First-principles data

Q: What does transition-state theory on r2SCAN+rVV10 give for the reaction [C5H6O2]H* + MoO2Cl2 → [C5H6O2]MoOCl2(OH)* at a full inhibitor layer of acetylacetone (enol) (bound by Hacac → C5H7O2* + ½ H2; 2.4 per nm²) on bare Pt(111) (1.67 nm² cell, gas at 10 Pa) (remark: not checked against measurements; the product can fall back, so it assumes a further step that takes 1 s; with estimated vibrations)?
A: The log10 of the net turnover frequency in s⁻¹ at 250 °C, neglecting competing reactions is -4.3, the log10 of the net turnover frequency in s⁻¹ at 400 °C, neglecting competing reactions is -6.2 and the log10 of the net turnover frequency in s⁻¹ at 550 °C, neglecting competing reactions is -7.4.

Task: estimate the transition-state theory on r2SCAN+rVV10 result for the reaction OH* + Hhfac → hfac* + H2O (Hhfac = hexafluoroacetylacetone (enol)) on methylated amorphous SiO2 (a model of SiOCH), with 2.8 Si-CH3 and 1.4 OH per nm² (1.45 nm² cell, gas at 10 Pa) (remark: this method missed its lab check on sticking probabilities; one patch of a glass that a learned potential made; the slab may have a lower form).
Answer: log10 of the net turnover frequency in s⁻¹ at 150 °C, neglecting competing reactions -5.8, log10 of the net turnover frequency in s⁻¹ at 250 °C, neglecting competing reactions -5.0, log10 of the net turnover frequency in s⁻¹ at 350 °C, neglecting competing reactions -4.5 and log10 of the net turnover frequency in s⁻¹ at 450 °C, neglecting competing reactions -4.0

Task: estimate the transition-state theory on optB88-vdW//r2SCAN+rVV10 result for the reaction O-[C3H9Si]* + Ru(EtCp)2 → O-Ru(EtCp)* + [C3H9Si]EtCp (Ru(EtCp)2 = bis(ethylcyclopentadienyl)ruthenium) at a full inhibitor layer of (dimethylamino)trimethylsilane (bound by SiMe3(NMe2) + H* → SiC3H9* + C2H7N; 2.0 per nm²), less one molecule per cell, on OH- and NH-terminated β-Si3N4(0001) (6.0 OH/nm², 6.0 NH/nm²) (at a gas pressure of 10 Pa, in a 1.50 nm² simulation cell) (remark: not checked against measurements; from a constrained structure, not a true saddle; the final products' energy is unknown; the slab has a lower form; with estimated vibrations).
Answer: log10 of the net turnover frequency in s⁻¹ at 150 °C, neglecting competing reactions -55.7, log10 of the net turnover frequency in s⁻¹ at 250 °C, neglecting competing reactions -44.3 and log10 of the net turnover frequency in s⁻¹ at 350 °C, neglecting competing reactions -37.3

Q: What does transition-state theory on r2SCAN+rVV10 give for the reaction C2H5O* → C2H4 + O* + H* at a full inhibitor layer of ethanol (bound by EtOH + OH* → C2H5O* + H2O; 3.4 per nm²) on amorphous WO3 with 4.1 OH per nm² (a model of tungsten's native oxide) (1.46 nm² cell) (remark: this method missed its lab check on layers' densities and losses; a lower path may exist; may be too low, as electrons probably enter the slab's coarsely sampled conduction band; one patch of a glass that a learned potential made; the loss may only thin the layer; with estimated vibrations)?
A: The log10 of the net turnover frequency in s⁻¹ at 150 °C, neglecting competing reactions is -6.3, the log10 of the net turnover frequency in s⁻¹ at 250 °C, neglecting competing reactions is -2.6, the log10 of the net turnover frequency in s⁻¹ at 350 °C, neglecting competing reactions is 0.0 and the log10 of the net turnover frequency in s⁻¹ at 450 °C, neglecting competing reactions is 1.8.

Q: What does transition-state theory on r2SCAN+rVV10 give for the reaction Ru(chd)(CO)3 → Ru(chd)(CO)2* + CO* (Ru(chd)(CO)3 = tricarbonyl(1,3-cyclohexadiene)ruthenium) at a full inhibitor layer of (dimethylamino)trimethylsilane (bound by SiMe3(NMe2) → SiC5H14N* + ½ H2; 1.9 per nm²) on bare Ru(0001) surface (at a gas pressure of 10 Pa, in a 1.57 nm² simulation cell) (remark: not checked against measurements; from a constrained structure, not a true saddle; the inhibitors move aside, over an unknown barrier; the rate leaves out the wait in a deeper state, so may be far too fast; the top may be a constrained point on the way into the layer; with estimated vibrations)?
A: The log10 of the net turnover frequency in s⁻¹ at 150 °C, neglecting competing reactions is 3.3, the log10 of the net turnover frequency in s⁻¹ at 250 °C, neglecting competing reactions is 2.3 and the log10 of the net turnover frequency in s⁻¹ at 350 °C, neglecting competing reactions is 1.6.

Task: estimate the transition-state theory on rev-vdW-DF2//r2SCAN+rVV10 result for the reaction O-[C4H12NSi]* + Ru(EtCp)2 → O-Ru(EtCp)* + [C4H12NSi]EtCp (Ru(EtCp)2 = bis(ethylcyclopentadienyl)ruthenium) at a full inhibitor layer of bis(dimethylamino)dimethylsilane (bound by SiMe2(NMe2)2 + H* → SiC4H12N* + C2H7N; 1.7 per nm²) on a-HfO2 with an OH site density of 6.7 sites/nm² (at a gas pressure of 10 Pa, in a 1.19 nm² simulation cell) (remark: not checked against measurements; from a constrained structure, not a true saddle; one patch of a glass that a learned potential made; the final products' energy is unknown; with estimated vibrations).
Answer: log10 of the net turnover frequency in s⁻¹ at 150 °C, neglecting competing reactions -55.7, log10 of the net turnover frequency in s⁻¹ at 250 °C, neglecting competing reactions -45.4 and log10 of the net turnover frequency in s⁻¹ at 350 °C, neglecting competing reactions -38.4

Q: What does transition-state theory on optB88-vdW//r2SCAN+rVV10 give for the reaction HfCp(NMe2)3 → C11H22HfN3* + H* (by C-H scission; HfCp(NMe2)3 = (cyclopentadienyl)tris(dimethylamido)hafnium) at a full inhibitor layer of butanethiol (bound by BuSH → C4H9* + S* + ½ H2; 2.7 per nm²) on bare W(110) surface (at a gas pressure of 10 Pa, in a 1.48 nm² simulation cell) (remark: not checked against measurements; an unconfirmed saddle; assumes that the H is carried off; the inhibitors move aside, over an unknown barrier; with estimated vibrations)?
A: The log10 of the net turnover frequency in s⁻¹ at 150 °C, neglecting competing reactions is -10.7, the log10 of the net turnover frequency in s⁻¹ at 250 °C, neglecting competing reactions is -10.1 and the log10 of the net turnover frequency in s⁻¹ at 350 °C, neglecting competing reactions is -9.6.

Q: What does transition-state theory on optB88-vdW//r2SCAN+rVV10 give for the reaction B2H6 → B2H5* + H* on clean silicon (100) surface with p(2×2) ordering of buckled dimers (at a gas pressure of 10 Pa, in a 1.18 nm² simulation cell) (remark: r2SCAN+rVV10 missed its lab check on sticking probabilities; a by-product's leaving isn't counted; a lower path may exist; other bonds change too; the product can fall back, so it assumes a further step that takes 1 s)?
A: The log10 of the net turnover frequency in s⁻¹ at 150 °C, neglecting competing reactions is 4.4, the log10 of the net turnover frequency in s⁻¹ at 250 °C, neglecting competing reactions is 3.7, the log10 of the net turnover frequency in s⁻¹ at 350 °C, neglecting competing reactions is 1.6 and the log10 of the net turnover frequency in s⁻¹ at 450 °C, neglecting competing reactions is -0.2.

Q: What does transition-state theory on HSE06-D3(BJ)//r2SCAN+rVV10 give for the reaction [C2H3O2]* + Mo(cht)(CO)3 → [C2H3O2]Mo(cht)(CO)2* + CO (Mo(cht)(CO)3 = tricarbonyl(cycloheptatriene)molybdenum) at a full inhibitor layer of acetic acid (bound by AcOH + OH* → C2H3O2* + H2O; 5.4 per nm²) on a-Al2O3 with an OH site density of 7.2 sites/nm² (at a gas pressure of 10 Pa, in a 1.11 nm² simulation cell) (remark: not checked against measurements; an unconfirmed saddle; one patch of a glass that a learned potential made; the reference layer relaxed to a lower form; the slab has a lower form; with estimated vibrations)?
A: The log10 of the net turnover frequency in s⁻¹ at 150 °C, neglecting competing reactions is -13.8, the log10 of the net turnover frequency in s⁻¹ at 250 °C, neglecting competing reactions is -11.3 and the log10 of the net turnover frequency in s⁻¹ at 350 °C, neglecting competing reactions is -9.5.

Q: What does transition-state theory on rev-vdW-DF2//r2SCAN+rVV10 give for the reaction O-H* + Mo(NtBu)2(NMe2)2 → O-Mo(NtBu)(NHtBu)(NMe2)2* (Mo(NtBu)2(NMe2)2 = bis(tert-butylimido)bis(dimethylamido)molybdenum) on Cu2O(100) model of the Cu native oxide, with 5.6 bridging OH sites per nm² (at a gas pressure of 10 Pa, in a 1.43 nm² simulation cell) (remark: this method missed its lab check on sticking probabilities; a higher saddle may lie on the way; an unconfirmed saddle; from a constrained structure, not a true saddle; the product can fall back, so it assumes a further step that takes 1 s; with estimated vibrations)?
A: The log10 of the net turnover frequency in s⁻¹ at 150 °C, neglecting competing reactions is -5.0, the log10 of the net turnover frequency in s⁻¹ at 250 °C, neglecting competing reactions is -7.7, the log10 of the net turnover frequency in s⁻¹ at 350 °C, neglecting competing reactions is -9.5 and the log10 of the net turnover frequency in s⁻¹ at 450 °C, neglecting competing reactions is -10.9.

Q: What does transition-state theory on optB88-vdW//r2SCAN+rVV10 give for the reaction RuCp2 → C10H9Ru* + H* (by C-H scission; RuCp2 = bis(cyclopentadienyl)ruthenium) at a full inhibitor layer of pyridine (bound by pyridine → C5H4N* + ½ H2; 4.7 per nm²), less one molecule per cell, on bare Cu(111) surface (at a gas pressure of 10 Pa, in a 1.48 nm² simulation cell) (remark: not checked against measurements; assumes that the H is carried off; with estimated vibrations)?
A: The log10 of the net turnover frequency in s⁻¹ at 150 °C, neglecting competing reactions is -14.0, the log10 of the net turnover frequency in s⁻¹ at 250 °C, neglecting competing reactions is -11.3 and the log10 of the net turnover frequency in s⁻¹ at 350 °C, neglecting competing reactions is -9.4.

Task: estimate the transition-state theory on optB88-vdW//r2SCAN+rVV10 result for the reaction [C2H5O]* + Mo(cht)(CO)3 → [C2H5O]Mo(cht)(CO)2* + CO (Mo(cht)(CO)3 = tricarbonyl(cycloheptatriene)molybdenum) at a full inhibitor layer of ethanol (bound by EtOH → C2H5O* + ½ H2; 5.9 per nm²), less one molecule per cell, on bare Mo(110) surface (at a gas pressure of 10 Pa, in a 1.54 nm² simulation cell) (remark: not checked against measurements; from a constrained structure, not a true saddle; the reference layer relaxed to a lower form; the separated products may be too high; the top may be a constrained point on the way into the layer; with estimated vibrations).
Answer: log10 of the net turnover frequency in s⁻¹ at 150 °C, neglecting competing reactions -12.7, log10 of the net turnover frequency in s⁻¹ at 250 °C, neglecting competing reactions -10.9 and log10 of the net turnover frequency in s⁻¹ at 350 °C, neglecting competing reactions -9.8

Q: What does transition-state theory on ωB97M-V//r2SCAN+rVV10 give for the reaction C4H12NOSi* + H2O → C4H13NOSi + OH* at a full inhibitor layer of bis(dimethylamino)dimethylsilane (bound by SiMe2(NMe2)2 + H* → SiC4H12N* + C2H7N; 3.1 per nm²) on a-Ta2O5 with an OH site density of 4.7 sites/nm² (at a gas pressure of 10 Pa, in a 1.27 nm² simulation cell) (remark: r2SCAN+rVV10 missed its lab check on layers' densities and losses; a lower path may exist; one patch of a glass that a learned potential made; the loss may only thin the layer; the products lie above the transition state; the slab has a lower form)?
A: The log10 of the net turnover frequency in s⁻¹ at 150 °C, neglecting competing reactions is -8.1, the log10 of the net turnover frequency in s⁻¹ at 250 °C, neglecting competing reactions is -5.1, the log10 of the net turnover frequency in s⁻¹ at 350 °C, neglecting competing reactions is -3.3 and the log10 of the net turnover frequency in s⁻¹ at 450 °C, neglecting competing reactions is -2.3.

Q: What does transition-state theory on rev-vdW-DF2//r2SCAN+rVV10 give for the reaction BuSH → SBu* + H* (by S-H scission; BuSH = butanethiol) on bare Ta(110) surface (at a gas pressure of 10 Pa, in a 1.23 nm² simulation cell) (remark: this method missed its lab check on sticking probabilities; an upper limit; no saddle was found)?
A: The log10 of the net turnover frequency in s⁻¹ at 150 °C, neglecting competing reactions is 4.4, the log10 of the net turnover frequency in s⁻¹ at 250 °C, neglecting competing reactions is 4.4, the log10 of the net turnover frequency in s⁻¹ at 350 °C, neglecting competing reactions is 4.3 and the log10 of the net turnover frequency in s⁻¹ at 450 °C, neglecting competing reactions is 4.3.

Q: What does transition-state theory on optB88-vdW//r2SCAN+rVV10 give for the reaction Hf(NMe2)4 → Hf(NMe2)3* + NMe2* (Hf(NMe2)4 = tetrakis(dimethylamido)hafnium) on clean (110) surface of NiAl (at a gas pressure of 10 Pa, in a 0.92 nm² simulation cell) (remark: r2SCAN+rVV10 missed its lab check on sticking probabilities; crowded by its periodic images; the product can fall back, so it assumes a further step that takes 1 s; the saddle may be that of another motion)?
A: The log10 of the net turnover frequency in s⁻¹ at 150 °C, neglecting competing reactions is -9.5, the log10 of the net turnover frequency in s⁻¹ at 250 °C, neglecting competing reactions is -7.7, the log10 of the net turnover frequency in s⁻¹ at 350 °C, neglecting competing reactions is -7.9 and the log10 of the net turnover frequency in s⁻¹ at 450 °C, neglecting competing reactions is -9.5.

Q: What does transition-state theory on optB88-vdW//r2SCAN+rVV10 give for the reaction [C5H9O2]* + Ru(EtCp)2 → EtCp* + [C5H9O2]Ru(EtCp)* (Ru(EtCp)2 = bis(ethylcyclopentadienyl)ruthenium) at a full inhibitor layer of pivalic acid (bound by tBuCOOH → C5H9O2* + ½ H2; 3.9 per nm²) on clean (100) surface of TiN (at a gas pressure of 10 Pa, in a 1.78 nm² simulation cell) (remark: not checked against measurements; from a constrained structure, not a true saddle; its electronic state is in doubt; the final products' energy is unknown; the reference layer relaxed to a lower form; with estimated vibrations)?
A: The log10 of the net turnover frequency in s⁻¹ at 150 °C, neglecting competing reactions is -114.6, the log10 of the net turnover frequency in s⁻¹ at 250 °C, neglecting competing reactions is -92.9 and the log10 of the net turnover frequency in s⁻¹ at 350 °C, neglecting competing reactions is -78.1.